DFT results

We ran DFT (r2SCAN) on an In atom (bonded to 6 O; 2.49 Å from the defect) at interstitial H (charge +1; as a hydroxyl; nearest metals Ga at 2.4 Å, In at 2.5 Å, Zn at 2.8 Å, Ga at 2.9 Å and In at 3.4 Å) in In-Ga-Zn oxide (amorphous, 2:2:1 metal atomic ratio) (remark: not checked against measurements; a learned potential made the glass; without the cell's charged background, about 0.2 eV higher per unit of positive charge; with the core hole its sign may differ) and found that its initial-state indium 1s core-electron binding energy minus its mean value in the film without defects is 0.02 eV and its initial-state In 1s core-level shift (CLS) from the same atom's binding energy in the pristine structure is 0.34 eV.

When In- and Ta-codoped o-HfO2 (Pca2₁), In at 6.25% and Ta at 6.25% of the cation sublattice (fully relaxed (zero stress), one Hf28In2Ta2O64 SQS realization, single ferroelectric domain, Voigt axes 1 ∥ long lattice vector and 3 ∥ P counted from fluorite) is calculated with DFT-PBEsol (remark: not checked against measurements), the elastic stiffness constant C44 is 89 GPa, the elastic stiffness constant C55 is 87 GPa and the elastic stiffness constant C66 is 128 GPa.

When the Ti–vacancy complex (Ti_Si–V_N) in β-silicon nitride in P6_3/m (charge -3, spin 1, on the N site with 3 Si at a mean 1.74 Å, about Cs symmetry, nucleus: Si with 3 N at 1.79 to 1.84 Å and 1 Ti at 2.48 Å, 2.48 Å from the atom with the most spin, mean of 2 alike) is calculated with hybrid DFT (HSE06) (remark: the ground state is unsure; the isotropic part lacks core polarization), the Fermi-contact hyperfine coupling a for silicon-29 is 63.8 MHz and the ²⁹Si anisotropic HFCC A_aniso (A∥ = A_iso + 2A_aniso) is -2.41 MHz.

When nonpolar layered hexagonal GaN in which the layers are held flat and scandium substitutes for 50% of all cations while occupying only alternate basal layers (Ga24Sc24N48 cell at its equilibrium lattice parameters) is calculated with r2SCAN+rVV10 (remark: not checked against measurements), the relative energy (wurtzite phase = 0) is 100.8 meV per formula unit.

When gaseous GaBr3(OH2) is calculated with PBE0-D3(BJ), the min. d(Ga-Br) (central atom–ligand) is 2.268 Å, the maximum centre–ligand Ga–Br bond distance is 2.293 Å, the Ga-O bond length (central atom to ligand) is 2.095 Å, the intrinsic atomic orbital (IAO) charge of the central Ga atom is 0.63 e and the Bader partial charge on the Ga centre is 1.51 e.

We ran ωB97M(2)//PBE0-D3(BJ) on the gas-phase reaction PEt3 → PEt2 + Et and found that its BDE at 298 K is 303.6 kJ mol⁻¹.

When a Sb dopant on a B site (Sb_B) in cubic boron arsenide in F-43m (using elemental reference phases for the atomic chemical potentials) is calculated with rev-vdW-DF2 with HSE06 band edges (remark: not converged with the cell's size; not checked against measurements), the ΔHf (EF = E_VBM + Eg/2) is 5.43 eV and the ground-state defect charge for EF − EV = Eg/2 is 1 e.

When CH2C(O)O adsorbed on the Ru (10-11) facet is calculated with RPBE//rev-vdW-DF2 (remark: the same calculation in rev-vdW-DF2 missed its lab check), the formation energy referenced to gas-phase CH4, H2O and H2 is 2.83 eV.

When the process SiHBrI(g) + e⁻ → SiBrI(g) + H⁺(g) + 2e⁻ is calculated with PBE0-D3(BJ)//ωB97X-D3(BJ) (remark: not checked against measurements), the reaction threshold energy from thermochemistry at 0 K is 15.76 eV.

When a Si dangling bond (backed by three O) with added OH near the interface of nitrided SiO2 on Si(001) (within non-crystalline SiO2, 5.9 Å from interface no. 1) is calculated with DFT (r2SCAN) (remark: one site in one model; the site was built around H, so may be tight; a lower structure may be missing; not checked against measurements), the passivation reaction energy (negative if exothermic) exchanging atoms with O2 molecules and H2 molecules (Fermi level at mid-gap of Si) is -5.20 eV and the E(products) − E(reactants) for passivation by H2O yielding 1/2 H2, with εF at silicon midgap is -2.72 eV.

When a Ga atom (neighbours O at 1.80, 1.81, 1.87 and 1.95 Å; nearest metal Ga at 3.10 Å; 3.39 Å from the defect) at interstitial H (charge 0; as H on metal; nearest metals Zn at 1.7 Å, Zn at 2.8 Å, Ga at 3.2 Å, Ga at 3.3 Å and Ga at 3.4 Å) in amorphous GaZnO_x (Ga/Zn = 2/1) is calculated with LAK on r2SCAN geometries (remark: a learned potential made the glass; this form is never the stable one in HSE06), the s contribution to the local spin moment in the PAW sphere is -0.001 electrons, the p component of the local spin magnetization in the PAW sphere is -0.001 electrons and the spin-up minus spin-down d occupation in the atom's PAW sphere is 0.000 electrons.

When an O atom (bonded to 1 In and 3 Zn; 2.77 Å from the defect) at an O vacancy holding one H (charge -1; as H on metal; the missing O was bonded to 1 In and 3 Zn; nearest metals Zn at 1.5 Å, Zn at 1.7 Å, Zn at 1.8 Å, Zn at 2.6 Å and Zn at 2.9 Å) in amorphous InZnO_x (In/Zn = 1/3) is calculated with HSE06 on r2SCAN geometries (remark: such values missed their lab check; a learned potential made the glass; metals trap two of the electrons, and in HSE06 such forms are almost never as stable as charge +1), the C_Q(¹⁷O) is 3.19 MHz.

We ran PW6B95-D3(BJ)//ωB97X-D3(BJ) on the gas-phase reaction Si(CH3)3(OCH3) + Si(O)(OSiH3)3 → Si(CH2)(CH3)2(OCH3) + Si(OH)(OSiH3)3 (second reactant: a molecular model of a non-bridging oxygen, which is an Si-O radical; surface modeled: silica) (remark: not checked against measurements) and found that its ΔH‡(298 K) relative to separated reactants on the doublet surface is -35.8 kJ mol⁻¹.

When the gas-phase reaction Ti(NEt2)4 + NH3 → Ti(NH2)(NEt2)3 + HNEt2 is calculated with ωB97M-V//PBE0-D3(BJ) (remark: not checked against measurements), the reaction enthalpy at 298 K is -1.0 kJ mol⁻¹, the Gibbs energy change on reaction at 298 K and 1 bar is -16 kJ mol⁻¹, the Gibbs energy change on reaction at 500 K and 1 bar is -28 kJ mol⁻¹ and the Gibbs energy change on reaction at 700 K and 1 bar is -40 kJ mol⁻¹.

When Al(N(CH3)2)3I(ads) on aluminum-terminated γ-TiAl(110) is calculated with rev-vdW-DF2, the nearest-neighbour distance from adsorbate Al to surface Al is 3.10 Å, the smallest bond length between N of the adsorbate and Al of the surface is 2.06 Å, the longest aluminum-nitrogen bond length in the adsorbate is 2.01 Å, the longest carbon-nitrogen bond length in the adsorbate is 1.50 Å and the d(Al–I) in the adsorbate is 2.61 Å.

We ran r2SCAN with HSE06 band edges + a polaron self-interaction correction on a Ca dopant on an Al site (Ca_Al) in InAl7N8 in Cm (atomically ordered alloy, substitution at the 2a Wyckoff site, 4 neighbouring N atoms, average site–N distance 1.91 Å) (remark: the host's gap may be too narrow; this method missed its lab check) and found that its (0/−1) charge transition level above the VBM is 1.18 eV and its (0/−1) charge transition level below the CBM is 3.35 eV.

We ran r2SCAN ΔSCF on a Ga atom (neighbours O at 1.92, 1.93, 2.03 and 2.15 Å; H at 1.59 Å; nearest metal Zn at 2.95 Å; 1.59 Å from the defect) at an O vacancy holding two H (charge 0; as two H on metals; the missing O was bonded to 2 Ga and 1 Zn; nearest metals Ga at 1.9 Å, Zn at 2.1 Å, Ga at 2.2 Å, In at 3.4 Å and Ga at 3.7 Å) in amorphous InGaZnO4 of low density (5.24 g/cm³) (remark: not checked against measurements; a learned potential made the glass) and found that its Ga 2p core-level binding energy shift relative to the Ga average in the defect-free film is 0.28 eV.

When a surface Mo atom (bonded to 10 Mo, and to O of the adsorbate; 0.1 Å above the adsorbate-free surface's top heavy atom; one of 3 alike) beside the adsorbed product of the step OH* → O* + H* (earlier: OH is adsorbed alone) on bare Mo(110) (coverage 0.89 per nm²) is calculated with RPBE ΔSCF on r2SCAN+rVV10 geometries (remark: the product may have lower forms), the Mo 3d5/2 BE (vs. EF, one-point calibration to experiment) is 227.97 eV and the Mo 3d5/2 CLS relative to the substrate component is 0.07 eV.

When AlB2-type yttrium diboride (geometry optimized at the r²SCAN level) is calculated with HSE06 + Boltzmann transport with a constant relaxation time (remark: the same calculation in r2SCAN missed its lab check on Hall coefficients for a constant mean free path; the mean Hall coefficient's sign depends on the scattering that is assumed), the low-field ordinary Hall constant at 295 K for a field applied along the a direction (positive if hole-like) is 1.38 ×10⁻¹⁰ m³/C, the low-field ordinary RH (295 K, H ∥ c) is -0.982 ×10⁻¹⁰ m³/C and the low-field ordinary Hall constant at 295 K, averaged over field directions (positive if hole-like) is 0.592 ×10⁻¹⁰ m³/C.

When the removal of one surface atom as H2O(g) on previously adsorbate-free (110) face of rutile-structure TiO2 loaded with 7.8 HBr per square nanometer (1.15 nm^2 surface supercell) is calculated with rev-vdW-DF2//r2SCAN+rVV10 (remark: not checked against measurements; an upper bound; sensitive to the slab's thickness), the lowest removal energy found among the sites, with any ligands supplied by the surface is 0.80 eV.

We ran rev-vdW-DF2//r2SCAN+rVV10 on GaAs (110) surface, bare before adsorption, with 5.9 × 10¹⁴ Cl atoms/cm² adsorbed (1.35 nm^2 surface supercell) (remark: a rebuilt layer, which a real surface needn't reach; r2SCAN+rVV10 missed its lab check on level shifts) and found that its vacuum-level shift ΔE_vac from the unmodified surface, with the slab-interior potential as reference is 1.32 eV.

We ran HSE06 on r2SCAN geometries on an In atom (bonded to 6 O; to 5 O without the defect; 3.45 Å from the defect) at an O vacancy holding one H (charge -1; as H on metal; the missing O was bonded to 3 In; nearest metals In at 1.8 Å, In at 1.9 Å, In at 2.2 Å, In at 3.5 Å and In at 3.5 Å) in amorphous In2O3 (a-In2O3) (remark: such values missed their lab check, which had only other elements; a learned potential made the glass; it may ionize in a larger cell; metals trap two of the electrons, and in HSE06 such forms are almost never as stable as charge +1) and found that its ¹¹⁵In quadrupolar coupling constant C_Q is -241 MHz.

When the reaction BH3(g) → BH2* + H* (dissociative adsorption; BH2 goes to the Ge atom and H to the Si atom) at the two atoms of one dimer (bare Ge and bare Si) on clean Ge(001)-2×1 (2.56 nm² cell) is calculated with rev-vdW-DF2//r2SCAN+rVV10 (remark: r2SCAN+rVV10 missed its lab check on barriers; other bonds change too), the activation energy for the back reaction is 0.32 eV.

We ran ωB97M-V//r2SCAN+rVV10 on 1,2-ethanedithiol adsorbed on a-SiO2 (4.1 OH/nm²) (simulation cell cross-section 1.45 nm²) (remark: not checked against measurements; one patch of a glass that a learned potential made; the slab has a lower form) and found that its molecular adsorption energy (negative if bound) is -0.88 eV.

We ran r2SCAN+rVV10 on an O atom (bonded to N, and to Hf of the surface) of intact adsorbed N2O on surface-hydroxylated m-HfO2(-111) (2.3 OH_t and 2.3 OH_br per nm²) (surface coverage 0.76 nm⁻²) and found that its bond distance R(O–N) is 1.19 Å, its d(O–Hf_surf) is 2.50 Å and its height h above the top non-H atom of the adsorbate-free slab is 0.6 Å.

We ran r2SCAN on r2SCAN+rVV10 geometries on a Cl atom (in Cl3Si; bonded to Si, and to Ti of the surface; one of 2 alike) of reacted SiCl4 (split into Cl3Si (on Ti) and Cl (on Ti)) on clean TiN(100) (surface coverage 0.86 nm⁻²) (remark: other products may be lower) and found that its net Bader charge of the chlorine atom in the ground state is -0.75 e, its Bader atomic charge q(Cl) in the core-hole final state, hole charge counted is -0.07 e and its screening electrons gained by the adsorbate with the core hole (Bader count, which overstates charge transfer) is 0.46.

When an As atom (bonded to 3 H, and to Ir of the surface) of intact adsorbed AsH3 on adsorbate-free Ir(111) (surface coverage 0.98 nm⁻²) is calculated with r2SCAN ΔSCF on r2SCAN+rVV10 geometries (remark: not checked against measurements; at best metastable, as a reacted form is lower), the As 3d5/2 BE shift from As with 3 bonded H neighbors in AsH3 vapor (WF of the adsorbate-free surface added) is -0.76 eV, the initial-state As 3d5/2 binding energy shift (vs. As bound to 3 H in gaseous AsH3, work function of the adsorbate-free surface added) is 2.46 eV and the core-hole screening part of ΔEB(As 3d5/2) relative to As coordinated by 3 H in AsH3(g), with the adsorbate-free work function Φ added is -3.22 eV.

When gaseous Rh(O)H2 (name: dihydridooxorhodium) is calculated with ωB97X-D3(BJ), the q_Hirshfeld(Rh) is 0.43 e, the q_Hirshfeld(O) is -0.31 e, the Hirshfeld atomic charge of each H is -0.06 e, the Hirshfeld atomic spin population of rhodium is 0.52, the Hirshfeld atomic spin population of oxygen is 0.50 and the Hirshfeld spin population ρ_spin of each H is -0.01.

We ran scalar-relativistic ωB97M-V on a free pair of neutral potassium and rubidium atoms (lowest-energy state found, with respect to the isolated atoms) (remark: not checked against measurements) and found that its pair potential V(r) at r = 0.25 Å is 7717.4 eV, its pair potential V(r) at r = 0.3 Å is 5049.0 eV, its pair potential V(r) at r = 0.35 Å is 3506.4 eV, its pair potential V(r) at r = 0.4 Å is 2521.8 eV, its pair potential V(r) at r = 0.45 Å is 1791.0 eV and its pair potential V(r) at r = 0.5 Å is 1302.7 eV.

When gaseous Mo(PF3)5⁺ (doublet, cation of: pentakis(trifluorophosphine)molybdenum) is calculated with ωB97X-D3(BJ), the zero-point vibrational energy (ZPVE) is 1.496 eV.

When Si substituting for Ti at an ⟨a⟩-type edge dislocation on the prismatic plane in titanium in P6_3/mmc (Burgers vector b = 1/3⟨11-20⟩, dislocation line ∥ [0001], glide plane (1-100), defect spacing along the line 9.2 Å) is calculated with RPBE on PBEsol geometries (remark: the same calculation in r2SCAN missed its lab check in other metals), the binding energy to the dislocation (positive = attractive) is 0.51 eV.

We ran r2SCAN-D4//ωB97X-D3(BJ) on the gas-phase dissociative electron attachment e⁻ + Mg(NEtMe)(OH) → Mg(OH)⁻ + NEtMe (remark: not checked against measurements) and found that its reaction threshold energy from thermochemistry at 0 K is 1.64 eV.